DFT results

Compound & Symmetry & Case & Theory & Remark & Result \\
\hline
intermetallic Al$_3$Ag & Pm$\bar{3}$m & (111)-oriented surface, 9.4 Å slab & PBE & doubtful & density of states within about 0.2 eV of the Fermi level 0.355 states/eV per atom \\
rock-salt TiN & Fm-3m & (110) surface, 9.0 Å film & r²SCAN & - & density of states within about 0.2 eV of the Fermi level 0.371 states/eV per atom \\
HfSTe & P3m1 & sheet, 5 layers & LDA & - & density of states within about 0.2 eV of the Fermi level 0.239 states/eV per atom \\
MnP-type PdSi & Pnma & (010) surface, 5.2 Å film & rev-vdW-DF2 & - & density of states within about 0.2 eV of the Fermi level 0.400 states/eV per atom \\
thorium platinum silicide (ThPt$_2$Si$_2$) & P4/nmm & (100)-oriented surface, 6.4 Å slab & r²SCAN & doubtful & density of states within about 0.2 eV of the Fermi level 0.537 states/eV per atom \\
ordered W$_{0.5}$Mo$_{0.5}$Si$_2$ & C2/m & - & PBE & - & density of states within about 0.2 eV of the Fermi level 0.088 states/eV per atom; shear modulus (Hill average) 184.6 GPa; Young's modulus (Hill average) 429.2 GPa \\
calcium palladium germanide (CaPd$_2$Ge$_2$) & I4/mmm & (100)-oriented surface, 8.7 Å slab & r²SCAN & - & density of states within about 0.2 eV of the Fermi level 0.527 states/eV per atom \\
intermetallic Ni$_2$In$_3$ & P$\bar{3}$m1 & - & PBEsol & - & density of states within about 0.2 eV of the Fermi level 0.351 states/eV per atom \\
AgAl & P-6m2 & (11-20) surface, 7.3 Å film & PBEsol & - & density of states within about 0.2 eV of the Fermi level 0.305 states/eV per atom \\
intermetallic RhCo & P6$_3$/mmc & - & PBE & - & density of states within about 0.2 eV of the Fermi level 1.379 states/eV per atom; mean Fermi velocity 2.903 10⁵ m/s; spin polarisation near the Fermi level -28.15 %; largest spin moment on one atom 1.929 μB \\
ordered In$_{0.5}$Al$_{0.5}$As$_{0.5}$Sb$_{0.5}$ & R3m & - & optB88-vdW & doubtful & density of states within about 0.2 eV of the Fermi level 0.037 states/eV per atom \\
disilicon carbide & C222$_1$ & (010)-oriented surface, 7.3 Å slab & r²SCAN & doubtful: the cells may differ in a second way, such as a distortion that only some of them made, so their differences needn't come from the stated change & density of states within about 0.2 eV of the Fermi level 0.209 states/eV per atom \\
intermetallic Au$_6$Cu & R$\bar{3}$m & (11$\bar{2}$0)-oriented surface, 5.8 Å slab & PBEsol & doubtful & density of states within about 0.2 eV of the Fermi level 0.297 states/eV per atom \\
TaC & - & (001) film, about 11 Å thick, with V for the outermost Ta & PBE & - & density of states within about 0.2 eV of the Fermi level 0.447 states/eV per atom \\
rutile ruthenia & - & (100)-oriented surface, 11.2 Å slab & r²SCAN & - & density of states within about 0.2 eV of the Fermi level 0.541 states/eV per atom \\
body-centered tetragonal indium metal & - & - & PBEsol & - & density of states within about 0.2 eV of the Fermi level 0.425 states/eV per atom; mean Fermi velocity 15.51 10⁵ m/s \\
intermetallic CoRu & P4/mmm & (110)-oriented surface, 3.6 Å slab & r2SCAN+rVV10 & - & density of states within about 0.2 eV of the Fermi level 1.014 states/eV per atom; spin polarisation near the Fermi level 10.69 % \\
intermetallic CaAu$_2$Cd & - & film with its surfaces parallel to the (110) planes, thickness ~7 Å, Mg replacing the outermost Ca atoms & WC & doubtful & density of states within about 0.2 eV of the Fermi level 0.355 states/eV per atom \\
strontium zirconium gallium antimonide (SrZrGaSb) & Amm2 & (010)-oriented surface, 6.3 Å slab & PBE & - & density of states within about 0.2 eV of the Fermi level 1.183 states/eV per atom \\
Ti3CN2 & P-3m1 & (10-10) surface, 10.4 Å film & LDA & - & density of states within about 0.2 eV of the Fermi level 0.385 states/eV per atom \\
intermetallic TiRuNiGa & P4mm & (110)-oriented surface, 8.7 Å slab & PBE & - & density of states within about 0.2 eV of the Fermi level 0.503 states/eV per atom \\
intermetallic LiNiAl$_2$ & Fm$\bar{3}$m & (110)-oriented surface, 6.2 Å slab & PBEsol & - & density of states within about 0.2 eV of the Fermi level 0.419 states/eV per atom \\
ordered Hf$_{0.5}$Ti$_{0.5}$Si & P2$_1$/m & - & PW91 & - & density of states within about 0.2 eV of the Fermi level 0.290 states/eV per atom \\
γ′-Cu$_3$Al & - & (100)-oriented surface, 4.2 Å slab & r²SCAN & - & density of states within about 0.2 eV of the Fermi level 0.400 states/eV per atom \\
Co2HfSi2 & I4/mmm & - & LDA & - & density of states within about 0.2 eV of the Fermi level 0.519 states/eV per atom \\
ThCr2Si2-type BaRu$_2$As$_2$ & - & (101)-oriented surface, 11.9 Å slab & PBEsol & - & density of states within about 0.2 eV of the Fermi level 0.679 states/eV per atom \\
zirconium(IV) carbide & - & film with its surfaces parallel to the (001) planes, thickness: approx. 9 Å & revPBE & - & density of states within about 0.2 eV of the Fermi level 0.158 states/eV per atom \\
nickel telluride (Ni$_3$Te$_2$) & P2$_1$/m & (100)-oriented surface, 12.2 Å slab & LDA & - & density of states within about 0.2 eV of the Fermi level 1.006 states/eV per atom \\
intermetallic PtAgCu$_2$ & Pmm2 & (110)-oriented surface, 4.4 Å slab & LDA & doubtful & density of states within about 0.2 eV of the Fermi level 0.481 states/eV per atom \\
Hf3C2N & I4/mmm & (110) surface, 4.6 Å film & PBEsol & - & density of states within about 0.2 eV of the Fermi level 0.260 states/eV per atom \\
zirconium molybdenum telluride (ZrMoTe$_8$) & P422 & - & AM05 & - & density of states within about 0.2 eV of the Fermi level 0.323 states/eV per atom \\
FeB-type TiSi & Pnma & (100) surface, 12.8 Å film & LDA & - & density of states within about 0.2 eV of the Fermi level 0.537 states/eV per atom \\